MgRh2Ge2 (space group I4/mmm) by DFT (r2SCAN) → calculated energy gap 0.00 eV
tetragonal InBa4P4 (space group P4_2/nmc) by r2SCAN+rVV10 → absolute value of the nuclear quadrupole coupling constant of indium 20.3 MHz, highest-frequency In NQR line 3.38 MHz, Vzz at the P nucleus 4.92 ×10²¹ V/m², η of the EFG at P 0.23
tetragonal Ag2BaSe2 (space group I4/mmm) by r2SCAN+rVV10 → ⟨q_Bader⟩(Ag) 0.25 e, ⟨q_Bader⟩(Ba) 1.44 e, ⟨q_Bader⟩(Se) -0.97 e
monoclinic AlCuSeS (space group Cc) by DFT (r2SCAN) → G 34.8 GPa, Young's modulus 91.1 GPa, Poisson's ratio 0.31, ρ 4.20 g/cm^3, bulk modulus 79.5 GPa, universal anisotropy index (5G_V/GR + KV/KR − 6) 0.78
orthorhombic Ni2TaZr (space group Amm2) by DFT (r2SCAN) → G 43.5 GPa, Young's modulus 121 GPa, Poisson's ratio 0.39, ρ 10.5 g/cm^3, bulk modulus 180 GPa, universal anisotropy index (5G_V/GR + KV/KR − 6) 9.1
KCuAsCl6 (space group C2) by r2SCAN+rVV10 → me* (DOS) 5.2 m_0, conduction band effective density of states Nc at 300 K 3e+20 cm⁻³, energy offset of the next same-spin conduction band 2.40 eV, hole effective mass mp* 5.1 m_0, DOS effective mass m*_DOS (holes) 4.6 m_0, effective density of states at the valence band edge at 300 K 2.5e+20 cm⁻³
TiNbRhAu (space group P4mm) by DFT (r2SCAN) → Im ε_inter at ħω = 3 eV 16, Im ε_inter at ħω = 5 eV 10
hexagonal In3PdNi2Mg3 (space group P-62m) by DFT (r2SCAN) → lightness in the CIE L*a*b* color space 78, colour parameter a* 2, yellowness (b*) -6, CIE 1976 a,b chroma 6
cubic GaFeMnTa (space group F-43m) by DFT (r2SCAN) → unscreened free-carrier plasma energy ħω_p 3.12 eV, first (lowest) plasmon energy 18.92 eV, solar absorptance of an opaque sample 48 %, visible transmittance T_vis at a film thickness of 10 nm 23 %, average interband contribution to Im(ε) in the 800–2500 nm range 32
tetragonal Co4TaTi5 (space group P4/mmm) by DFT (r2SCAN) → Ti 3d orbital occupancy per atom 2.9, Ti 3d-band center vs. EF (occupied states) -2.17 eV, Ta 5d orbital occupancy per atom 4.2, Ta 5d-band center vs. EF (occupied states) -1.89 eV, Co 3d orbital occupancy per atom 7.8, Co 3d-band center vs. EF (occupied states) -2.63 eV
tetragonal Au5MgBaSi2 (space group P4/mmm) by DFT (r2SCAN) → optical reflectivity R at 450 nm 55 %, optical reflectivity R at 550 nm 56 %, optical reflectivity R at 633 nm 64 %, optical reflectivity R at 650 nm 65 %
monoclinic Au2Y3Ge4 (space group C2/m) by DFT (r2SCAN) → DOS at EF 0.40 per eV per atom
C4H6NiS6 (space group P21/c) by r2SCAN+rVV10 → m*h,a 1.7 m_0, hole effective mass along the b axis 2.3 m_0, effective mass of holes along c* 12 m_0
triclinic ordered Cs0.5K0.5CoCl4 (space group P-1) by r2SCAN+U+rVV10 → electron effective mass m* 43.00 m_0
rhombohedral ScRb2Te3O12 (space group R-3m) by hybrid DFT (HSE06) → calculated energy gap 0.00 eV
triclinic C15H11NO4 (space group P-1) by r2SCAN+rVV10 → electron effective mass m* 3.80 m_0
orthorhombic GaV3 (space group Cmcm) by DFT (r2SCAN) → largest on-site spin moment (sphere-integrated) 0.78 μB, relative energy of the lowest-lying non-altermagnetic spin structure (lowest altermagnet taken as zero) -12 meV per magnetic atom
tetragonal RhMg2LaSr (space group P4/mmm) by DFT (r2SCAN) → La 5d orbital occupancy per atom 2.8, La 5d-band center vs. EF (occupied states) -1.71 eV, La 4f orbital occupancy per atom 0.2, La 4f-band center vs. EF (occupied states) -1.66 eV, Rh 4d orbital occupancy per atom 8.6, Rh 4d-band center vs. EF (occupied states) -2.54 eV
monoclinic TaAs2 (space group C2/m) by DFT (r2SCAN) → optical reflectivity R at 450 nm 48 %, optical reflectivity R at 550 nm 48 %, optical reflectivity R at 633 nm 46 %, optical reflectivity R at 650 nm 46 %
Sc3NiSi3 (space group C2/m) by DFT (r2SCAN) → E_form -0.89 eV atom⁻¹
monoclinic C6H8CdI2N4 (space group C2/c) by r2SCAN+rVV10 → electron effective mass m* 2.10 m_0
triclinic V2GaO5 (space group P-1) by r2SCAN+U → total magnetic moment per atom 0.00 μB per atom
ScCuZnIn (space group F-43m) by DFT (r2SCAN) → scandium 3d density of states at the Fermi energy per eV per scandium atom 0.63, copper 3d density of states at the Fermi energy per eV per copper atom 0.055, zinc 3d density of states at the Fermi energy per eV per zinc atom 0.007, indium 5s density of states at the Fermi energy per eV per indium atom 0.012, indium 5p density of states at the Fermi energy per eV per indium atom 0.18
TaSeAt (space group F-43m) by r2SCAN+rVV10 → total magnetic moment per atom 0.00 μB per atom
tetragonal Sn4Pd3ScLa2 (space group P-4m2) by DFT (r2SCAN) → stiffness coefficient c11 124 GPa, stiffness coefficient c12 57.8 GPa, stiffness coefficient c13 80.0 GPa, stiffness coefficient c33 121 GPa, stiffness coefficient c44 27.8 GPa, stiffness coefficient c66 34.8 GPa
beta-BeO by DFT (r2SCAN) → r2SCAN-calculated gap in the absence of spin-orbit effects 8.09 eV; vs measured: BeO (P63mc): band gap 10.6 eV
orthorhombic NbZrSi (space group Pnma) by DFT (r2SCAN) → zirconium 4d density of states at the Fermi energy per eV per zirconium atom 0.66, niobium 4d density of states at the Fermi energy per eV per niobium atom 0.74, silicon 3p density of states at the Fermi energy per eV per silicon atom 0.16
rhombohedral ZnTeF6 (space group R-3) by r2SCAN shifted to the HSE06 gap → index of refraction at 589 nm for light polarized perpendicular to the c-axis 1.73, RI at 589 nm (along c) 1.74
tetragonal Ga2PtRu (space group P4/mmm) by DFT (r2SCAN) → volume-specific absorption cross-section σ_abs/V of a small sphere in H₂O (400–700 nm) 13 μm²/μm³, volume-specific absorption cross-section σ_abs/V of a small sphere in H₂O (700–1350 nm) 6.2 μm²/μm³
Ba5In4Sb6 (space group Pmmn) by r2SCAN+rVV10 → formation energy relative to the convex hull 0.0 meV/atom, crystal binding energy relative to isolated atoms 3.52 eV atom⁻¹, ρ 5.67 g/cm^3, formation enthalpy with spin-orbit coupling -0.956 eV atom⁻¹
monoclinic VNaCs2O4 (space group P2_1/m) by r2SCAN shifted to the HSE06 gap → long-wavelength limit of the optical refractive index n∞ 1.78, optical permittivity ε_opt 3.16, refractive index at 589 nm 1.81, Δn (long-wavelength limit) 0.020, refractive-index anisotropy at 589 nm 0.022, Abbe's number 35
orthorhombic Ag3Br2F (space group Cmc2_1) by r2SCAN + SOC → spin splitting ΔEVB 18 meV, SOC-induced conduction-band spin splitting 0.00 meV